{"formula": "WCr3O8", "sg": "Pm, #6", "xc": "MACE-MPA-0 (machine-learned potential)", "bulk modulus B_0 [GPa]": 113}
{"formula": "Ga5AlP4As2", "sg": "P3m1, #156", "xc": "GFN1-xTB (tight binding)", "bulk modulus B_0 [GPa]": 58}
{"formula": "MnFePt6", "sg": "P4/mmm, #123", "xc": "SevenNet-l3i5 (machine-learned potential)", "bulk modulus B_0 [GPa]": 219}
{"formula": "hcp Cd", "xc": "r2SCAN+D3(BJ)", "bulk modulus B_0 [GPa]": 55, "experiment": "bulk modulus 47 GPa"}
{"formula": "GaAl6Sb7", "sg": "R3m, #160", "xc": "MACE-MPA-0+D3(BJ) (machine-learned potential)", "bulk modulus B_0 [GPa]": 61}
{"formula": "ordered Cd0.5Hg0.5Te", "sg": "R3m, #160", "xc": "DFT-PBE", "bulk modulus B_0 [GPa]": 35}
{"formula": "CrH2", "sg": "Fm-3m, #225", "xc": "MACE-MPA-0 (machine-learned potential)", "remark": "not the ground state", "bulk modulus B_0 [GPa]": 104}
{"formula": "t-HfO2", "xc": "DFT (r2SCAN)", "bulk modulus B_0 [GPa]": 203, "experiment": "HfO2 (PbCl2 type, Pnma): bulk modulus 340 GPa"}
{"formula": "SrHfNi4Si4", "sg": "C2/m, #12", "xc": "MACE-MPA-0 (machine-learned potential)", "bulk modulus B_0 [GPa]": 121}
{"formula": "B2Al2P3As", "sg": "Amm2, #38", "xc": "PET-OMAD-S+D3(BJ) (machine-learned potential)", "bulk modulus B_0 [GPa]": 111}
{"formula": "ScSbSe2Te", "sg": "R3m", "xc": "DFT (LDA)", "bulk modulus B_0 [GPa]": 40}
{"formula": "TaW2Ge3Si3", "sg": "Cm", "xc": "PET-OMAD-S (machine-learned potential)", "bulk modulus B_0 [GPa]": 186}
{"formula": "Mg3Ag2Te4", "sg": "P-43m, #215", "xc": "DFT-PBEsol", "bulk modulus B_0 [GPa]": 41}
{"formula": "ordered Si0.5Ge0.5", "sg": "Cm, #8", "xc": "DFT (r2SCAN)", "bulk modulus B_0 [GPa]": 85}
{"formula": "TaIrO4", "sg": "Pmmm", "xc": "PET-OMat-S (machine-learned potential)", "bulk modulus B_0 [GPa]": 244}
{"formula": "CdMnTe2", "sg": "P4/mmm, #123", "xc": "DFT (LDA)", "remark": "not the ground state", "bulk modulus B_0 [GPa]": 62, "experiment": "Cd0.5Mn0.5Te (alloy, zincblende, F-43m): bulk modulus 40 GPa (ultrasonic)"}
{"formula": "MnFe3", "sg": "Pmm2, #25", "xc": "MEAM (force field)", "bulk modulus B_0 [GPa]": 161}
{"formula": "Co2FeAl", "sg": "Cmcm", "xc": "EAM (force field)", "bulk modulus B_0 [GPa]": 142}
{"formula": "bcc Co", "xc": "DFT (r2SCAN)", "remark": "doubtful: the cell is unstable against strain in DFT", "bulk modulus B_0 [GPa]": 203, "experiment": "Co (P63/mmc): bulk modulus 190.1 GPa (single crystal, from single-crystal elastic constants)"}
{"formula": "NbSi4CGe4", "sg": "R3m", "xc": "MACE-MPA-0 (machine-learned potential)", "bulk modulus B_0 [GPa]": 73}
{"formula": "MnRh2Lu", "sg": "Fm-3m, #225", "case": "same cell size and shape as MnRh2Ti", "xc": "PET-OMat-S (machine-learned potential)", "bulk modulus B_0 [GPa]": 266}
{"formula": "LuScSi2O7", "sg": "C2, #5", "xc": "MACE-MPA-0 (machine-learned potential)", "bulk modulus B_0 [GPa]": 153}
{"formula": "FeCoMn2", "sg": "F-43m, #216", "xc": "PET-OMat-S (machine-learned potential)", "bulk modulus B_0 [GPa]": 173}
{"formula": "β1-K2ThF6", "xc": "DFT-PBEsol", "bulk modulus B_0 [GPa]": 47}
{"formula": "rock-salt ScS", "xc": "PET-OMat-S (machine-learned potential)", "bulk modulus B_0 [GPa]": 97}
{"formula": "NbWTe4", "sg": "P-6m2, #187", "xc": "rVV10", "bulk modulus B_0 [GPa]": 39}
{"formula": "Y2AsPO8", "sg": "I-42d, #122", "xc": "MACE-MPA-0 (machine-learned potential)", "bulk modulus B_0 [GPa]": 71}
{"formula": "L12-ordered Fe3Pd", "xc": "SevenNet-l3i5 (machine-learned potential)", "bulk modulus B_0 [GPa]": 143}
{"formula": "ordered Sn0.5Si0.5O2", "sg": "F-43m, #216", "xc": "DFT (LDA)", "bulk modulus B_0 [GPa]": 111}
{"formula": "Na2Li3F5", "sg": "I4/mmm", "xc": "PET-MAD-S 1.6 (machine-learned potential)", "bulk modulus B_0 [GPa]": 61}
{"formula": "SrAg4CaO4", "sg": "C2, #5", "xc": "MACE-MPA-0 (machine-learned potential)", "bulk modulus B_0 [GPa]": 34}
{"formula": "NiSi2", "sg": "Fm-3m", "xc": "DFT-PBE", "bulk modulus B_0 [GPa]": 141}